MACE-MPA-0 (machine-learned potential) predicts that cubic NbNi7 [Fm-3m, cubic] has a volume of 11.8 Å³ per atom.

PBEsol+DMFT gives monoclinic Mg4NiPtS8 [C2/m, monoclinic] (uniaxial [100] strain of -0.8%) a largest lasting moment of a d shell in the paramagnet of 0.149 μB, a largest instantaneous moment of a d shell of 1.135 μB and a mass enhancement of the quasiparticles of 1.099.